Computed values

With PET-OMAD-S (machine-learned potential), we obtain for InGa$_{7}$As$_{7}$Se [P1] (two widely spaced dopants) an energy of the pair relative to the two isolated defects of 0.345 eV.
With r2SCAN, we obtain for In$_{2}$Ga$_{9}$GeAs$_{12}$ [Cm] (two dopants in close proximity) an energy of the pair relative to the two isolated defects of -0.008 eV.
With AM05, we obtain for Ge$_{15}$P [Fmm2] (dopant pair: middle) (remark: doubtful: it includes the strain energy of another functional's geometry) an energy of the pair relative to the two isolated defects of -0.028 eV.
With PBE, we obtain for Nb$_{8}$As$_{5}$P$_{2}$Se [P1] (two widely spaced dopants) an energy of the pair relative to the two isolated defects of 0.043 eV.
Calculations on Mg$_{9}$Te$_{8}$S [Cm] (two dopants in close proximity) with LAK (remark: doubtful: it includes the strain energy of another functional's geometry) yield an energy of the pair relative to the two isolated defects of -0.011 eV.
Calculations on Sc$_{8}$Al$_{7}$Au [Fd$\bar{3}$m] (two widely spaced dopants) with CHGNet 0.3.0 (machine-learned potential) yield an energy of the pair relative to the two isolated defects of 0.033 eV.
Calculations on Li$_{8}$BC$_{7}$ [Fmm2] (two dopants in close proximity) with LDA (remark: doubtful: it includes the strain energy of another functional's geometry) yield an energy of the pair relative to the two isolated defects of -0.646 eV.
With vdW-DF-C09, we obtain for Zr$_{2}$Mo$_{2}$S$_{7}$Br [P3m1] (dopant pair: middle) (remark: doubtful: it includes the strain energy of another functional's geometry) an energy of the pair relative to the two isolated defects of 1.199 eV.